First-principles data

Crystal	Space group	System	Method	Remark	ΔE<sub>f</sub> [eV]
Fe<sub>3</sub>Co	No. 129	neutral cobalt monovacancy, Co-rich environment, 32 atoms per supercell	r2SCAN	-	2.41
HfZr<sub>5</sub>C<sub>5</sub>	No. 2	neutral carbon monovacancy (site 2 of 3), 33-atom cell, chemical potentials of the pure elements	PBEsol	-	1.27
Ca<sub>2</sub>CoIn<sub>8</sub>	No. 123	neutral calcium monovacancy, 33-atom cell, chemical potentials of the pure elements	HSE06	doubtful: it includes the strain energy of another functional's geometry	1.74
CaYZn<sub>10</sub>	No. 47	neutral native calcium interstitial, 24-atom cell, chemical potentials of the pure elements	PBEsol	-	2.42
Mn4SnO8	C2/m	neutral O vacancy (site 2 of 3), 26-atom cell, from the pure elements	LDA	not the ground state; doubtful: it includes the strain energy of another functional's geometry	4.09
Ca<sub>3</sub>Sc<sub>2</sub>HfAs<sub>6</sub>	No. 12	neutral scandium monovacancy, 36-atom cell, chemical potentials of the pure elements	HSE06	doubtful: it includes the strain energy of another functional's geometry	4.08
Ga6AlAsSb6	R3m	neutral Sb vacancy (site 1 of 6), 42-atom cell, from the pure elements	HSE06	doubtful: it includes the strain energy of another functional's geometry	3.39
ZnKB₃O₆	#2	neutral zinc interstitial (Znᵢ), 44-atom supercell, elemental reference states	r2SCAN+D4	-	2.52
Mg<sub>11</sub>YCu	No. 12	neutral copper antisite on the magnesium site (next to 1 Cu, 12 Mg and 1 Y), 52-atom cell, chemical potentials of the pure elements	r2SCAN	-	0.56
Ti2NbRuAl4	Pmmm	neutral Ti-on-Al antisite (next to 4 Al, 4 Nb and 4 Ti), 32-atom cell, from the pure elements	r2SCAN	-	0.67
TiSn<sub>2</sub>TaSe<sub>8</sub>	No. 12	neutral tin antisite on the selenium site (site 3 of 4), 24-atom cell, chemical potentials of the pure elements	PET-OMAD-S (machine-learned potential)	doubtful: it includes the strain energy of another functional's geometry	0.86
Zr6TiBi2	P31m	neutral Bi vacancy, 27-atom cell, from the pure elements	PBEsol	-	3.38
Sr<sub>4</sub>Ga<sub>3</sub>Ge	No. 25	neutral gallium monovacancy (site 2 of 3), 32-atom cell, chemical potentials of the pure elements	SevenNet-l3i5 (machine-learned potential)	-	0.92
Ti<sub>4</sub>Nb<sub>3</sub>N<sub>7</sub>	No. 12	neutral niobium monovacancy (site 2 of 2), 42-atom cell, chemical potentials of the pure elements	r2SCAN	-	1.09
TaNb<sub>2</sub>C<sub>3</sub>	No. 12	neutral niobium monovacancy (site 3 of 3), 36-atom cell, chemical potentials of the pure elements	HSE06	doubtful: it includes the strain energy of another functional's geometry	4.65
Sr<sub>2</sub>Ag<sub>4</sub>SbAs<sub>3</sub>	No. 115	neutral native antimony interstitial, 30-atom cell, chemical potentials of the pure elements	PBEsol	-	1.93
TlZnCl<sub>3</sub>	No. 9	neutral chlorine monovacancy (site 3 of 3), 30-atom cell, chemical potentials of the pure elements	PET-OMat-S (machine-learned potential)	-	3.69
BaTa<sub>2</sub>O<sub>6</sub>	No. 123	neutral oxygen monovacancy (6-fold site), 36-atom cell, chemical potentials of the pure elements	r2SCAN+rVV10	-	6.36
Al2AsSb	Pmm2	neutral Al-on-As antisite (site 2 of 2), 48-atom cell, from the pure elements	SevenNet-0 (machine-learned potential)	-	2.15
ZrSn<sub>4</sub>S<sub>2</sub>Se<sub>8</sub>	No. 156	neutral tin monovacancy (site 4 of 4), 45-atom cell, chemical potentials of the pure elements	LDA	doubtful: it includes the strain energy of another functional's geometry	4.52
YNi<sub>12</sub>	No. 139	neutral oxygen at an interstitial site, 26-atom cell, chemical potentials of the pure elements	PBEsol	-	-2.10
Ag<sub>12</sub>CuIn<sub>3</sub>	No. 123	neutral indium monovacancy (site 1 of 2), 32-atom cell, chemical potentials of the pure elements	SevenNet-0 (machine-learned potential)	-	0.94
Co<sub>7</sub>Ni<sub>2</sub>	No. 162	neutral nickel antisite on the cobalt site (next to 6 Co and 6 Ni), Ni-rich environment, 27 atoms per supercell	PBEsol	-	-0.03
Sc5TiAs6	C2/m	neutral Sc vacancy (site 2 of 3), 36-atom cell, from the pure elements	r2SCAN+SOC	doubtful: it includes the strain energy of another functional's geometry	4.48